First-principles data

* monoclinic HfO$_{2}$, Al–N complex (AlHf–NO), charge -1, spin 1/2, on the O site with 3 Hf at a mean 2.08 Å, about C1 symmetry, nucleus: O with 3 Hf at 2.03 to 2.14 Å, 2.95 Å from the atom with the most spin: HSE06 hybrid DFT (remark: this charge is never the stable one) isotropic ¹⁷O HFCC -5.22 MHz, anisotropic ¹⁷O hyperfine coupling constant b (A∥ = a + 2b) -3.55 MHz, ¹⁷O quadrupolar coupling constant C$_{Q}$ -0.65 MHz, EFG asymmetry (V$_{xx}$ − V$_{yy}$)/V$_{zz}$ 0.79, Voronoi atomic spin population ρ 0.021 electrons, s-orbital spin population in the atom's PAW sphere 0.001 electrons
* alpha-quartz SiO$_{2}$ (P3$_{2}$21, #154), interstitial C (C$_{i}$), charge -1, spin 1/2, about C1 symmetry, nucleus: O with 2 Si at 1.61 to 1.63 Å, 2.87 Å from the atom with the most spin, the higher in isotropic coupling's size of 2 such: PBEsol on HSE06 geometries isotropic ¹⁷O HFCC -6.07 MHz, anisotropic ¹⁷O hyperfine coupling constant b (A∥ = a + 2b) -3.45 MHz, ¹⁷O quadrupolar coupling constant C$_{Q}$ -4.77 MHz, Voronoi atomic spin population ρ 0.022 electrons